{"formula": "amorphous InGaZnO4 (cooled at 270 K/ps)", "case": "Zn atom (bonded to 4 O; to 5 O without the defect; 3.71 Å from the defect) at an O vacancy (charge 0; the missing O was bonded to 1 In, 1 Ga and 1 Zn; nearest metals Zn at 1.3 Å, Ga at 2.0 Å, In at 2.4 Å, Ga at 3.2 Å and Ga at 3.5 Å)", "xc": "r²SCAN", "remark": "such values missed their lab check; a learned potential made the glass", "⁶⁷Zn quadrupole coupling constant (C_Q) [MHz]": -19.1, "EFG asymmetry parameter η": 0.58}